DFT results

When Ho3Cu4Sn4 (space group Immm) is calculated with Meep, on r2SCAN, the WGP extinction ratio at 193 nm is 16.3 dB and the wire-grid transmission for the passed polarisation at 193 nm is 29 %.
When Be2Sn2AsP3 (space group C2) is calculated with r2SCAN+rVV10, the K_0 is 78 GPa.
When trigonal HfZrN (space group P3m1) is calculated with r2SCAN, the cell volume per atom is 15.9 Å^3/atom.
We ran G0W0 from r2SCAN on cubic tricopper arsenide (space group Pm-3m) and found that its G0W0 electron lifetime at 2 eV is 17.6 fs, its electron λ_inel (2 eV, G₀W₀) is 17.0 nm, its electron λ_inel (5 eV, G₀W₀) is 3.9 nm, its G0W0 hole lifetime at 2 eV is 15.3 fs and its hole λ_inel (2 eV, G₀W₀) is 1.8 nm.
When a (101)-oriented defect chalcopyrite cadmium indium telluride surface is calculated with r2SCAN, the surface energy σ is 0.34 J/m2.
We ran r2SCAN with the gap of HSE06, with independent particles on SrLaZnRuO6 (space group Pc) and found that its imaginary part of the film's refractive index at 365 nm is 0.40 and its n (film, λ = 365 nm) is 2.71.
When Bi2W3O12 (space group P21/c) is calculated with HSE06, the ΔE_f is -1.85 eV/atom.
When SrHfP2 (space group R-3m) is calculated with Boltzmann equation in r2SCAN, the fraction of the phonon thermal conductivity carried by interband tunneling at 300 K (r2SCAN BTE) is 0.91 % and the mean phonon Γ/ω at 300 K (r2SCAN BTE) is 0.98 %.
We ran r2SCAN on orthorhombic LaNiIn4 (space group Cmcm) and found that its crystallographic density D_x is 7.91 g/cm³, its ΔE vs. competing phases is -21 meV/atom, its E_coh is 3.52 eV/atom and its electronic density of states at the Fermi level N(E_F) is 0.37 per eV per atom.
When Y4SbTe3 (space group R-3m) is calculated with r2SCAN, the total magnetic moment per atom is 0.00 μ_B/atom.
We ran r2SCAN with independent particles and HSE06's gap on stannite CZGS (space group I-42m) and found that its polarization-dependent absorption edge shift is 0.34 eV, its high-frequency dielectric constant ε_∞ in the independent-particle approximation is 6.89, its theoretical maximum solar cell efficiency for a film 30 nm thick is 7.7 % and its linear absorption coefficient at a wavelength of 589 nm is 3.18 per μm. In experiments on Cu2ZnGeS4 (phase not stated), the electronic permittivity is 6.3 (Sellmeier extrapolation to infinite wavelength, spectroscopic ellipsometry).
We ran Boltzmann equation in the hybrid HSE06 on orthorhombic SnVO4 (space group Cmmm) (temperature: 300) (remark: without scattering by spins) and found that its direction-averaged lattice thermal conductivity κ_lat at 300 K from the HSE06 phonon BTE is 18.64 W m-1 K-1, its lowest principal lattice thermal conductivity (LTC) at 300 K from an HSE06 phonon BTE calculation is 13.33 W m-1 K-1 and its max/min LTC anisotropy at 300 K (DFT-HSE06 + BTE) is 1.79.
When a (100)-oriented orthorhombic SrCaZn surface (space group Pnma) is calculated with r2SCAN, the surface energy σ is 0.54 J/m2.
We ran phonons alone in r2SCAN, at 300 K on tetragonal ScNbTc (space group P4/nmm) and found that its r2SCAN electron mean free path at 300 K, including any spin-orbit correction is 10.3 nm and its phonon-limited electrical resistivity at 300 K (r2SCAN, including any spin-orbit correction) is 15.52 uOhm cm.
We ran r2SCAN+U+rVV10 on hexagonal molybdenum triiodide (space group P6_3/mcm) and found that its crystallographic density D_x is 5.27 g/cm³ and its ΔE vs. competing phases is 26 meV/atom.
We ran r2SCAN+rVV10 on trigonal SnSb2Te3 (space group P-3m1) and found that its phonon MFP at 50% of cumulative κ_L at 300 K from the Boltzmann transport equation with r2SCAN is 12.5 nm and its four-phonon (4ph) share of scattering among the phonons responsible for heat transport at 300 K from the Peierls–Boltzmann equation in r2SCAN is 9.3 %.
We ran r2SCAN on hexagonal Hf6CoGa2 (space group P-62m) and found that its rigidity modulus is 68 GPa and its Young's modulus is 173 GPa.
We ran r2SCAN+rVV10 on Ca3(AsO4)2 (space group P21/c) and found that its cell volume per atom is 14.5 Å^3/atom.
We ran r2SCAN on a (10-10)-oriented hexagonal KNi2Ga9 surface (space group P6/mmm) (spin-restricted) and found that its E_vac − E_F is 3.52 eV.
We ran r2SCAN+rVV10 on the (100) surface of Mg2CdS3 (space group Fdd2) and found that its surface energy σ is 0.71 J/m2.
We ran r2SCAN on BaSiF6 (space group R-3m) and found that its K_0 is 62 GPa.
We ran phonons at Γ and the response to a field (r2SCAN+rVV10) on MgCdGe2P4 (space group I-4) (temperature: 600, carriers: electrons, doping: 19) and found that its DC dielectric constant specified in the AMSET settings is 11.7 and its effective polar optical phonon energy is 44 meV.
We ran r2SCAN+rVV10 on monoclinic SnS2O6F2 (space group P2_1/c) and found that its K_0 is 20 GPa.
When rhombohedral AlVO3 (space group R-3) is calculated with derived from Berry phases for the Born charges (r2SCAN+U), the largest principal Born effective charge of V is 3.88 e.